First-principles data

LC-ωPBE-D3(BJ)/SMD//B3LYP-D4 run on reaction of the F⁻ anion with Ge(OH)3–OGe(OH)3 (model compound for GeO2) that cleaves the Ge–O linkage in water, with 6 extra explicit water molecules and 1 M etchant, via an associative route (remark: this method missed its lab check; the change with temperature is unreliable) finished: log10 of the Eyring rate per bond in s⁻¹ (80 °C, 1 mol/L of etchant) = 4.7
PBE0-D3(BJ)/SMD//B3LYP-D4 run on aqueous cleavage of the Si-O bond of Si(OH)2-O in the ring Si(OH)2O(SiH2O)4 (a cluster model of SiO2) by HF with HCl, microsolvated by 3 additional H2O, c(preassociated etchant) = 1 mol/L, associative path (remark: this method missed its lab check; the change with temperature is unreliable) finished: log10 of the Eyring rate per bond in s⁻¹ (80 °C, 1 mol/L of preassociated etchant) = 1.9
r2SCAN-D4/SMD//B3LYP-D4 run on Ge-Ge bond cleavage in Ge(OH)F2-GeH3 (a cluster model of germanium) by HF2⁻ in aqueous solution, with 3 extra explicit water molecules and 1 M etchant, via an associative route (remark: this method missed its lab check; the change with temperature is unreliable; B3LYP-D4 and ωB97M-V disagree, so the saddle may be misplaced; ωB97M-V's barriers for Ge and SiGe are far above those from measured etch rates) finished: log10 of the Eyring rate per bond in s⁻¹ (80 °C, 1 mol/L of etchant) = -6.5
LC-ωPBE-D3(BJ)/SMD//B3LYP-D4 run on rupture of the silicon–oxygen bond of the low-k organosilicate model compound Si(CH3)(OH)2-OSiH3 by the F⁻ anion in an aqueous medium, no further explicit solvent waters, etchant at 1 M, associative pathway (remark: this method missed its lab check; the change with temperature is unreliable; with so few waters the barrier may be far off) finished: log10 of the Eyring rate per bond in s⁻¹ (80 °C, 1 mol/L of etchant) = 6.5
r2SCAN-D4/SMD//B3LYP-D4 run on cleavage of Si-O in Si(OH)3-OB(OH)2 (cluster model for borosilicate glass) by OH⁻/N(CH3)4⁺ in aqueous media, microsolvated by 3 additional H2O, c(preassociated etchant) = 1 mol/L, associative path (remark: this method missed its lab check; the change with temperature is unreliable) finished: log10 of the Eyring rate per bond in s⁻¹ (80 °C, 1 mol/L of preassociated etchant) = 4.7
r2SCAN-D4/SMD//B3LYP-D4 run on Si(OH)F2–OSiH3 + H2O (aqueous Si–O cleavage, SiO2 cluster model), no further explicit solvent waters, etchant at 1 M, associative pathway (remark: this method missed its lab check; the change with temperature is unreliable) finished: log10 of the Eyring rate per bond in s⁻¹ (80 °C, in pure water) = -4.4, log10 of the Eyring rate per bond in s⁻¹ (160 °C, in pure water) = -2.1
LC-ωPBE-D3(BJ)/SMD//B3LYP-D4 run on the aqueous cleavage of the Ti-O bond of Ti(OH)3-OTi(OH)3 (a cluster model of TiO2) by water, 4 further explicit waters, in pure water, hydrolysis (remark: this method missed its lab check; the change with temperature is unreliable; the metal has fewer neighbors than in many solids, so may react far more easily than its film; the metal may hold too few waters; ωB97M-V's barriers on metals are below measured ones; forms with a further bridge, which can be much lower, were left out) finished: log10 of the Eyring rate per bond in s⁻¹ (80 °C, in pure water) = 5.3, log10 of the Eyring rate per bond in s⁻¹ (160 °C, in pure water) = 4.4
r2SCAN-D4/SMD//B3LYP-D4 run on the aqueous cleavage of the Si-Si bond of Si(OH)3-SiH(SiH3)2 (a cluster model of silicon) by OH⁻, 3 further explicit waters, etchant at 1 mol/L, associative path (remark: this method missed its lab check; the change with temperature is unreliable) finished: log10 of the Eyring rate per bond in s⁻¹ (80 °C, 1 mol/L of etchant) = 4.6
ωB97M-V/C-PCM//B3LYP-D4 run on Si-N cleavage reaction in silicon nitride wet etching by aqueous H2F3⁻ (model cluster Si(NHSiH3)(OH)2-NHSiH3), with 3 extra explicit water molecules and 1 M etchant, via an associative route (remark: this method missed its lab check; the change with temperature is unreliable; ωB97M-V's Si-N barriers are far below those from measured etch rates) finished: log10 of the Eyring rate per bond in s⁻¹ (80 °C, 1 mol/L of etchant) = 2.4
PBE0-D3(BJ)/SMD//B3LYP-D4 run on Si-H bond oxidation by ClO⁻ in water (Si cluster model Si(SiH3)2F-H), 3 more waters included explicitly, 1 mol dm⁻³ etchant, oxidation proceeds stepwise (remark: this method missed its lab check; the change with temperature is unreliable; only the oxidant's O transfer was searched, and its Cl transfer may be much faster) finished: log10 of the Eyring rate per bond in s⁻¹ (80 °C, 1 mol/L of etchant) = 5.3
r2SCAN-D4/SMD//B3LYP-D4 run on aqueous cleavage of the Si-Si bond of SiF3-SiH2PH2 (a cluster model of phosphorus-doped silicon) by HF, with 3 extra explicit water molecules and 1 M etchant, via an associative route (remark: this method missed its lab check; the change with temperature is unreliable) finished: log10 of the Eyring rate per bond in s⁻¹ (80 °C, 1 mol/L of etchant) = -2.5
r2SCAN-D4/SMD//B3LYP-D4 run on the aqueous cleavage of the Hf-O bond of Hf(OH)F2-OHf(OH)3 (a cluster model of HfO2) by HF, 3 further explicit waters, etchant at 1 mol/L, a path on which the metal first binds the new group (remark: this method missed its lab check; the change with temperature is unreliable; the metal has fewer neighbors than in many solids, so may react far more easily than its film; the metal may hold too few waters; ωB97M-V's barriers on metals are below measured ones; forms with a further bridge, which can be much lower, were left out) finished: log10 of the Eyring rate per bond in s⁻¹ (80 °C, 1 mol/L of etchant) = 4.2
LC-ωPBE-D3(BJ)/SMD//B3LYP-D4 run on the aqueous cleavage of the Si-O bond of Si(NH2)(OH)2-OSiH3 (a cluster model of silicon oxynitride) by HF with H3PO4, 3 further explicit waters, etchant at 1 mol/L, its parts already together, associative path (remark: this method missed its lab check; the change with temperature is unreliable; probably overstates the barrier, as another protonated group would leave first) finished: log10 of the Eyring rate per bond in s⁻¹ (80 °C, 1 mol/L of preassociated etchant) = 3.1, log10 of the Eyring rate per bond in s⁻¹ (160 °C, 1 mol/L of preassociated etchant) = 5.0
r2SCAN-D4/SMD//B3LYP-D4 run on scission of the Sn-O bond of Sn(OH)3-OIn(OH)2(H2O) by HCl in aqueous medium, with Sn(OH)3-OIn(OH)2(H2O) a cluster model of an oxide of In, Ga, Zn or Sn such as IGZO or ITO, 3 more waters included explicitly, 1 mol dm⁻³ etchant with its components already associated, metal first takes up the new ligand (remark: this method missed its lab check; the change with temperature is unreliable; the metal has fewer neighbors than in many solids, so may react far more easily than its film; the metal may hold too few waters; ωB97M-V's barriers on metals are below measured ones; forms with a further bridge, which can be much lower, were left out) finished: log10 of the Eyring rate per bond in s⁻¹ (80 °C, 1 mol/L of preassociated etchant) = 5.4
ωB97M-V/C-PCM//B3LYP-D4 run on the aqueous cleavage of the Ge-Si bond of GeH2(SiH3)-SiH3 (a cluster model of SiGe) by OH⁻, 6 further explicit waters, etchant at 1 mol/L, direct path with no adduct (remark: this method missed its lab check; the change with temperature is unreliable; ωB97M-V's barriers for Ge and SiGe are far above those from measured etch rates) finished: log10 of the Eyring rate per bond in s⁻¹ (80 °C, 1 mol/L of etchant) = -6.5
ωB97M-V/C-PCM//B3LYP-D4 run on the aqueous cleavage of the Si-O bond of Si(OH)2-O in the ring Si(OH)2O(SiH2O)2 (a cluster model of strained SiO2) by F⁻ with NH4⁺, 3 further explicit waters, etchant at 1 mol/L, its parts already together, associative path (remark: this method missed its lab check; the change with temperature is unreliable) finished: log10 of the Eyring rate per bond in s⁻¹ (80 °C, 1 mol/L of preassociated etchant) = 5.1
ωB97M-V/C-PCM//B3LYP-D4 run on F⁻-induced Si–Si bond scission in the silicon model cluster Si(OH)3–Si(SiH3)3 in water, with 3 extra explicit water molecules and 1 M etchant, via an associative route (remark: this method missed its lab check; the change with temperature is unreliable) finished: log10 of the Eyring rate per bond in s⁻¹ (80 °C, 1 mol/L of etchant) = 5.2
PBE0-D3(BJ)/SMD//B3LYP-D4 run on cleavage of the Si–N bond in the silicon nitride model cluster Si(NHSiH3)2(NH2)-NH2 by aqueous HF2⁻ in the presence of NH4⁺, microsolvated by 3 additional H2O, c(preassociated etchant) = 1 mol/L, associative path (remark: this method missed its lab check; the change with temperature is unreliable; ωB97M-V's Si-N barriers are far below those from measured etch rates) finished: log10 of the Eyring rate per bond in s⁻¹ (80 °C, 1 mol/L of preassociated etchant) = 7.3
LC-ωPBE-D3(BJ)/SMD//B3LYP-D4 run on aqueous SiF3-OSiF3 + HF2⁻ reaction (Si–O cleavage, SiO2 cluster model), with 3 extra explicit water molecules and 1 M etchant, via an associative route (remark: this method missed its lab check; the change with temperature is unreliable; rough, as its top isn't a saddle) finished: log10 of the Eyring rate per bond in s⁻¹ (80 °C, 1 mol/L of etchant) = 7.0
LC-ωPBE-D3(BJ)/SMD//B3LYP-D4 run on the aqueous cleavage of the Si-N bond of Si(NH2)F2-NHSiH3 (a cluster model of silicon nitride) by HF with HCl, 3 further explicit waters, etchant at 1 mol/L, its parts already together, associative path (remark: this method missed its lab check; the change with temperature is unreliable; probably overstates the barrier, as another protonated group would leave first; ωB97M-V's Si-N barriers are far below those from measured etch rates) finished: log10 of the Eyring rate per bond in s⁻¹ (80 °C, 1 mol/L of preassociated etchant) = 3.5
PBE0-D3(BJ)/SMD//B3LYP-D4 run on NH3-assisted hydrolysis of the Si–C bond in Si(OSiH3)(OH)2-CH3 (a low-k organosilicate cluster model) in aqueous solution, with 3 extra explicit water molecules and 1 M etchant, via an associative route (remark: this method missed its lab check; the change with temperature is unreliable) finished: log10 of the Eyring rate per bond in s⁻¹ (80 °C, 1 mol/L of etchant) = -10.7
PBE0-D3(BJ)/SMD//B3LYP-D4 run on the aqueous cleavage of the Zr-O bond of ZrF3-OSi(OH)3 (a cluster model of a silicate of Zr) by HF with H3O⁺, 3 further explicit waters, etchant at 1 mol/L, its parts already together, a path on which the metal first binds the new group (remark: this method missed its lab check; the change with temperature is unreliable; the metal has fewer neighbors than in many solids, so may react far more easily than its film; the metal may hold too few waters; ωB97M-V's barriers on metals are below measured ones; forms with a further bridge, which can be much lower, were left out) finished: log10 of the Eyring rate per bond in s⁻¹ (80 °C, 1 mol/L of preassociated etchant) = 7.3
r2SCAN-D4/SMD//B3LYP-D4 run on aqueous Si(OH)3-Ge(SiH3)3 + HF2⁻ reaction (Si–Ge cleavage, SiGe cluster model), with 3 extra explicit water molecules and 1 M etchant, via an associative route (remark: this method missed its lab check; the change with temperature is unreliable; ωB97M-V's barriers for Ge and SiGe are far above those from measured etch rates) finished: log10 of the Eyring rate per bond in s⁻¹ (80 °C, 1 mol/L of etchant) = 5.5
ωB97M-V/C-PCM//B3LYP-D4 run on aqueous MoO2(OH)-OMoO2OH + HF2⁻ reaction (Mo–O cleavage, MoO3 cluster model), no added explicit waters, c(etchant) = 1 mol dm⁻³, path starting with coordination of the new group to the metal (remark: this method missed its lab check; the change with temperature is unreliable; another path, with a much lower barrier, may be taken instead; the metal has fewer neighbors than in many solids, so may react far more easily than its film; the metal may hold too few waters; with so few waters the barrier may be far off; ωB97M-V's barriers on metals are below measured ones; forms with a further bridge, which can be much lower, were left out) finished: log10 of the Eyring rate per bond in s⁻¹ (80 °C, 1 mol/L of etchant) = 12.4
PBE0-D3(BJ)/SMD//B3LYP-D4 run on Si-H bond oxidation by H2O2 in aqueous solution (Si cluster model SiH(SiH3)F-H), 3 more waters included explicitly, 1 mol dm⁻³ etchant, oxidation proceeds stepwise (remark: this method missed its lab check; the change with temperature is unreliable) finished: log10 of the Eyring rate per bond in s⁻¹ (80 °C, 1 mol/L of etchant) = -2.1
r2SCAN-D4/SMD//B3LYP-D4 run on aqueous-phase scission of the indium–nitrogen bond in In(OH)2(H2O)-NHIn(OH)2(H2O) (a molecular model for InN) by HF, 3 extra explicit H2O, [etchant] = 1 M, incoming ligand coordinates to the metal first (remark: this method missed its lab check; the change with temperature is unreliable; the metal has fewer neighbors than in many solids, so may react far more easily than its film; the metal may hold too few waters; ωB97M-V's barriers on metals are below measured ones; forms with a further bridge, which can be much lower, were left out) finished: log10 of the Eyring rate per bond in s⁻¹ (80 °C, 1 mol/L of etchant) = 4.8
LC-ωPBE-D3(BJ)/SMD//B3LYP-D4 run on H3O⁺-mediated hydrolytic rupture of the Sn–N bond of the oxidized tin nitride surface model SnF3-NHSn(OH)3 in aqueous acid, extra explicit H2O: 3, etchant: 1 mol/L, reaction type: hydrolysis (remark: this method missed its lab check; the change with temperature is unreliable; the metal has fewer neighbors than in many solids, so may react far more easily than its film; the metal may hold too few waters; ωB97M-V's barriers on metals are below measured ones; forms with a further bridge, which can be much lower, were left out) finished: log10 of the Eyring rate per bond in s⁻¹ (80 °C, 1 mol/L of etchant) = -1.2, log10 of the Eyring rate per bond in s⁻¹ (160 °C, 1 mol/L of etchant) = 1.4
r2SCAN-D4/SMD//B3LYP-D4 run on the aqueous cleavage of the Si-H bond of Si(SiH3)2(OH)-H (a cluster model of silicon) by OH⁻, 3 further explicit waters, etchant at 1 mol/L, associative path (remark: this method missed its lab check; rough, as its top isn't a saddle) finished: log10 of the Eyring rate per bond in s⁻¹ (25 °C, 1 mol/L of etchant) = 3.8
ωB97M-V/C-PCM//B3LYP-D4 run on aqueous-phase scission of the indium–oxygen bond in InF2(H2O)-OIn(OH)2(H2O) (a molecular model for In2O3) by HCl, 3 more waters included explicitly, 1 mol dm⁻³ etchant with its components already associated, metal first takes up the new ligand (remark: this method missed its lab check; the change with temperature is unreliable; the metal has fewer neighbors than in many solids, so may react far more easily than its film; the metal may hold too few waters; ωB97M-V's barriers on metals are below measured ones; forms with a further bridge, which can be much lower, were left out) finished: log10 of the Eyring rate per bond in s⁻¹ (80 °C, 1 mol/L of preassociated etchant) = 6.5
ωB97M-V/C-PCM//B3LYP-D4 run on aqueous cleavage of the As-O bond of As(OH)2-OAs(OH)2 (a cluster model of the native oxide of a III-V compound of As) by OH⁻, with 3 extra explicit water molecules and 1 M etchant, via an associative route (remark: this method missed its lab check; the change with temperature is unreliable) finished: log10 of the Eyring rate per bond in s⁻¹ (80 °C, 1 mol/L of etchant) = 6.3
PBE0-D3(BJ)/SMD//B3LYP-D4 run on NH3-assisted hydrolysis of the Si–O bond in Si(CH3)(OH)2-OSi(OH)3 (a low-k organosilicate cluster model) in aqueous solution, with 3 extra explicit water molecules and 1 M etchant, via an associative route (remark: this method missed its lab check; the change with temperature is unreliable) finished: log10 of the Eyring rate per bond in s⁻¹ (80 °C, 1 mol/L of etchant) = 0.6
ωB97M-V/C-PCM//B3LYP-D4 run on the aqueous cleavage of the Si-N bond of Si(NH2)2(OH)-NH2 (a cluster model of silicon nitride) by HF2⁻ with NH4⁺, 3 further explicit waters, etchant at 1 mol/L, its parts already together, associative path (remark: this method missed its lab check; the change with temperature is unreliable; ωB97M-V's Si-N barriers are far below those from measured etch rates) finished: log10 of the Eyring rate per bond in s⁻¹ (80 °C, 1 mol/L of preassociated etchant) = 7.4